Computed values

Formula  Space group  Method  Remark  Result  experiment
kappa-Fe3AlC  Pm-3m  DFT (r2SCAN)  -  electronic density of states near the Fermi level (within about 0.2 eV) 0.724 states/eV per atom; DOS spin polarization near EF 1.25 %; maximum local spin moment 1.771 Bohr magnetons  -
Re3Fe3Pt2  Amm2  PET-OMat-S (machine-learned potential)  -  atomic volume 14 Å³/atom  -
Zr₂Ag  I4/mmm, no. 139  DFT (PBEsol)  -  calculated bandgap 0.0 eV  -
Rb₂O  R3̄m, no. 166  GW (G0W0@PBE)  -  calculated bandgap 0.5 eV  -
YF3  R-3c  PET-OMat-S (machine-learned potential)  doubtful  E − E(Pm3̄m) -0.24 meV/atom  -
cubic K₂SiF₆  -  DFT (r2SCAN)  -  crystallographic density Dx 2.820 g cm⁻³; mean nearest-neighbour distance 1.954 Å; lattice constant a 8.036 Å; average nearest-neighbor distance at the 12-coordinate K site 2.858 Å  density = 2.75 g/cm³ (hieratite), a = 8.19 Å (J1_1 (K2PtCl6 type), diffraction)
PbZnS₂  P6̄m2, no. 187  MACE-MPA-0 (machine-learned potential)  without LO-TO splitting  maximum zone-center phonon frequency (no LO-TO splitting) 255 1/cm  -
Hf2Mo2CN3  P-6m2  PET-MAD-S 1.6 (machine-learned potential)  -  formation energy from the elements -0.9 eV atom⁻¹  -